DFT results

## Ag3SbBr2F6 (C2/m), 121Sb Mössbauer spectrum
r2SCAN results
Sb isomer shift δ (vs. InSb): 9.61 mm/s
Sb quadrupole coupling constant: -0.93 mm/s
Sb-site V_zz: 2.12 ×10²¹ V/m²
antimony electric field gradient (EFG) asymmetry parameter: 0.40

## half-Heusler NbCoSb (F-43m), 121Sb Mössbauer spectrum
r2SCAN results
Sb isomer shift δ (vs. InSb): 3.15 mm/s
Sb quadrupole coupling constant: 0.00 mm/s

## Ba8Sb (I4/mmm), 121Sb Mössbauer spectrum
r2SCAN results
Sb isomer shift δ (vs. InSb): 0.59 mm/s
Sb quadrupole coupling constant: 6.58 mm/s
Sb-site V_zz: -15.0 ×10²¹ V/m²
antimony electric field gradient (EFG) asymmetry parameter: 0.07

## Sr2SnSbS5 (Cmc21), 121Sb Mössbauer spectrum
r²SCAN+rVV10 results
Sb isomer shift δ (vs. InSb): -7.19 mm/s
Sb quadrupole coupling constant: -7.57 mm/s
Sb-site V_zz: 17.3 ×10²¹ V/m²
antimony electric field gradient (EFG) asymmetry parameter: 0.55

## Al2SbTe4 (P4/nnc), 121Sb Mössbauer spectrum
r²SCAN+rVV10 results
Sb isomer shift δ (vs. InSb): -5.91 mm/s
Sb quadrupole coupling constant: 10.49 mm/s
Sb-site V_zz: -23.9 ×10²¹ V/m²
antimony electric field gradient (EFG) asymmetry parameter: 0.00

## AuSbSe (Pmn21), 121Sb Mössbauer spectrum
r²SCAN+rVV10 results
Sb isomer shift δ (vs. InSb): -2.87 mm/s
Sb quadrupole coupling constant: -9.12 mm/s
Sb-site V_zz: 20.8 ×10²¹ V/m²
antimony electric field gradient (EFG) asymmetry parameter: 0.00

## Ca2ZnBiSb (Cmc21), 121Sb Mössbauer spectrum
r²SCAN+rVV10 results
Sb isomer shift δ (vs. InSb): 1.18 mm/s
Sb quadrupole coupling constant: -6.50 mm/s
Sb-site V_zz: 14.8 ×10²¹ V/m²
antimony electric field gradient (EFG) asymmetry parameter: 0.77

## ordered BaAg2Sb0.5As1.5 (P-4m2), 121Sb Mössbauer spectrum
r2SCAN results
Sb isomer shift δ (vs. InSb): -1.65 mm/s
Sb quadrupole coupling constant: 13.91 mm/s
Sb-site V_zz: -31.7 ×10²¹ V/m²
antimony electric field gradient (EFG) asymmetry parameter: 0.00

## Zr5Sb3N (P63/mcm), 121Sb Mössbauer spectrum
r2SCAN results
Sb isomer shift δ (vs. InSb): 1.83 mm/s
Sb quadrupole coupling constant: 6.84 mm/s
Sb-site V_zz: -15.6 ×10²¹ V/m²
antimony electric field gradient (EFG) asymmetry parameter: 0.90

## GdPdSbO6 (P312), 121Sb Mössbauer spectrum
r2SCAN results
Sb isomer shift δ (vs. InSb): 7.44 mm/s
Sb quadrupole coupling constant: -2.23 mm/s
Sb-site V_zz: 5.09 ×10²¹ V/m²
antimony electric field gradient (EFG) asymmetry parameter: 0.00

## CaAu2BiSb (P21/m), 121Sb Mössbauer spectrum
r²SCAN+rVV10 results
Sb isomer shift δ (vs. InSb): 0.60 mm/s
Sb quadrupole coupling constant: 2.58 mm/s
Sb-site V_zz: -5.88 ×10²¹ V/m²
antimony electric field gradient (EFG) asymmetry parameter: 0.74

## La8Sb3Te4Se (R-3m), 121Sb Mössbauer spectrum
r²SCAN+rVV10 results
Sb isomer shift δ (vs. InSb): 1.21 mm/s
Sb quadrupole coupling constant: 0.55 mm/s
Sb-site V_zz: -1.25 ×10²¹ V/m²
antimony electric field gradient (EFG) asymmetry parameter: 0.81